{"formula": "AgP3O6", "sg": "P2/m", "xc": "SevenNet-l3i5 (machine-learned potential)", "highest zone-centre vibration of the computed cell [cm⁻¹]": 867.9}
{"formula": "FrRbLuInI6", "sg": "F-43m", "xc": "DFT (r2SCAN)", "remark": "doubtful: the cell and its end members may not have kept one structure", "energy of mixing from Fr2LuInI6 and Rb2LuInI6 in the Fm-3m structure [meV/atom]": 0.115}
{"formula": "Ga5AlN6", "sg": "P3m1", "xc": "hybrid DFT (HSE06)", "calculated smallest direct gap [eV]": 3.306}
{"formula": "Ag2SiTeO6", "sg": "R3", "xc": "hybrid DFT (HSE06)", "remark": "doubtful: it includes the strain energy of another functional's geometry", "formation energy [eV per atom]": -1.2}
{"formula": "In2GaAs2Bi", "sg": "Cm", "xc": "PET-OMAD-S (machine-learned potential)", "formation energy [eV per atom]": -0.1}
{"formula": "Ba3Y", "sg": "Fm-3m", "xc": "AM05", "volume [Å³ per atom]": 49}
{"formula": "AgIn2SbS2", "sg": "I-4m2", "xc": "hybrid DFT (HSE06)", "remark": "doubtful: it includes the strain energy of another functional's geometry", "formation energy [eV per atom]": -0.4}
{"formula": "Cd2Hg2ZnTe5", "sg": "R3m", "xc": "DFT (r2SCAN)", "calculated band gap [eV]": 0.3}
{"formula": "La2NiC2", "sg": "I4/mmm", "xc": "DFT (PBEsol)", "elastic constant C33 [GPa]": 188.6, "elastic constant C44 [GPa]": 19.69, "Poisson's ratio (Hill average)": 0.341, "longitudinal speed of sound in a polycrystal [km/s]": 4.704, "transverse speed of sound in a polycrystal [km/s]": 2.312, "elastic Debye temperature [K]": 294.5}
{"formula": "Al4BP5", "sg": "R3m", "xc": "DFT (r2SCAN)", "volume [Å³ per atom]": 19}
{"formula": "CdZn4S2Te3", "sg": "R3m", "xc": "Stillinger-Weber (force field)", "shear modulus (Hill average) [GPa]": 31.46, "Young's modulus (Hill average) [GPa]": 82.74, "elastic constant C11 [GPa]": 130.1, "elastic constant C12 [GPa]": 59.06, "elastic constant C13 [GPa]": 46.30, "elastic constant C33 [GPa]": 111.7}
{"formula": "MgCdHg4Te6", "sg": "P3m1", "case": "+1.5% biaxial strain in the (0001) plane", "xc": "hybrid DFT (HSE06)", "calculated smallest direct gap [eV]": 0.355, "energy relative to the unstrained cell [meV/atom]": 3.700, "mean in-plane stress, positive in tension [GPa]": 1.211}
{"formula": "B2 CoGa", "sg": "Pm-3m", "xc": "RPA@PBEsol", "remark": "doubtful: it includes the strain energy of another functional's geometry", "formation energy [eV per atom]": -0.2, "experimental value": "formation enthalpy = -71 kJ/mol (B2)"}
{"formula": "Na4SrAs2", "sg": "R-3m", "xc": "hybrid DFT (HSE06)", "calculated smallest direct gap [eV]": 1.113, "hole mass (harmonic mean over directions) [m_e]": 0.561}
{"formula": "CdBeSSe", "sg": "P-4m2", "xc": "evGW0@r2SCAN", "calculated band gap [eV]": 3.1}
{"formula": "RuIrO4", "sg": "Cmmm", "xc": "DFT (PBEsol)", "lowest optical phonon at the zone centre (negative if imaginary) [cm⁻¹]": 189.4, "electron-phonon coupling constant λ": 0.194, "electrons' mean free path at 300 K [nm]": 12.74}
{"formula": "Na3MoO3F3", "sg": "R3", "case": "-3% biaxial strain in the (0001) plane", "xc": "DFT (PBEsol)", "lowest optical phonon at the zone centre (negative if imaginary) [cm⁻¹]": 131.1, "mean electronic relative permittivity": 2.579, "long-wavelength refractive index (mean over directions)": 1.606, "birefringence (extraordinary less ordinary index)": -0.095}
{"formula": "CsKAuCl", "sg": "R3m", "xc": "hybrid DFT (HSE06)", "calculated band gap [eV]": 3.3}
{"formula": "GaAlNP", "sg": "P3m1", "case": "-2.25% uniaxial strain along [11-20]", "xc": "DFT (PBEsol)", "remark": "without LO-TO splitting", "highest zone-center phonon frequency [cm⁻¹]": 703}
{"formula": "LiHg2BSe4", "sg": "I-4", "case": "+1.5% biaxial strain in the (001) plane", "xc": "PET-MAD-S 1.6 (machine-learned potential)", "energy relative to the unstrained cell [meV/atom]": 2.240, "mean in-plane stress, positive in tension [GPa]": 1.027}
{"formula": "Cu2CdSnSe3S", "sg": "Cm", "xc": "DFT-LDA", "remark": "doubtful: it includes the strain energy of another functional's geometry", "formation energy [eV per atom]": -0.4}
{"formula": "PbSe2", "sg": "I4/mcm", "case": "-0.75% uniaxial strain along [100]", "xc": "optB88-vdW", "energy relative to the unstrained cell [meV/atom]": 0.114, "uniaxial stress, positive in tension [GPa]": -0.159}
{"formula": "InGa3NAs3", "sg": "Pm", "case": "+1% biaxial strain in the (010) plane", "xc": "hybrid DFT (HSE06)", "calculated band gap [eV]": 0.0}
{"formula": "VW3", "sg": "I4/mmm", "xc": "BEEF-vdW", "volume [Å³ per atom]": 16}
{"formula": "La4Ir4NiPd", "sg": "C2/m", "xc": "DFT (r2SCAN)", "volume [Å³ per atom]": 21}
{"formula": "NbPdPt", "sg": "I4mm", "xc": "DFT (PBEsol)", "density of states within about 0.2 eV of the Fermi level [states/eV per atom]": 0.545, "mean Fermi velocity [10⁵ m/s]": 4.055, "shear modulus (Hill average) [GPa]": 55.38, "Young's modulus (Hill average) [GPa]": 154.2, "Poisson's ratio (Hill average)": 0.392}
{"formula": "open-framework Si (Si24)", "case": "-1% biaxial strain in the (010) plane", "xc": "mBJ", "calculated band gap [eV]": 1.1, "experimental value": "unstrained Si (Si24, Cmcm): band gap = 1.35 eV (quasi-direct)"}
{"formula": "CsKNa2Se2", "sg": "P4mm", "xc": "DFT (r2SCAN)", "mean lattice thermal conductivity at 300 K [W/(m K)]": 0.770, "lattice thermal conductivity across the c axis at 300 K [W/(m K)]": 0.939, "lattice thermal conductivity along the c axis at 300 K [W/(m K)]": 0.432, "mean lattice thermal conductivity at 300 K with a single isotope of each element [W/(m K)]": 0.772}
{"formula": "In2Al3As2Sb3", "sg": "Imm2", "case": "on the lattice of In2Ga3As2Sb3", "xc": "DFT (PBEsol)", "remark": "without LO-TO splitting", "highest zone-center phonon frequency [cm⁻¹]": 338}
{"formula": "YNb3Al8", "sg": "R3m", "xc": "MACE-MPA-0 (machine-learned potential)", "lowest optical phonon at the zone centre (negative if imaginary) [cm⁻¹]": 79.96}
{"formula": "WPd2", "sg": "Immm", "xc": "hybrid DFT (HSE06)", "transverse speed of sound in a polycrystal [km/s]": 2.831, "elastic Debye temperature [K]": 384.7}
{"formula": "InGa3BBi5", "sg": "R3m", "xc": "PET-OMat-S (machine-learned potential)", "shear modulus (Hill average) [GPa]": 16.34, "Young's modulus (Hill average) [GPa]": 42.69, "elastic constant C11 [GPa]": 57.44, "elastic constant C12 [GPa]": 25.08, "elastic constant C13 [GPa]": 23.71, "elastic constant C33 [GPa]": 72.19}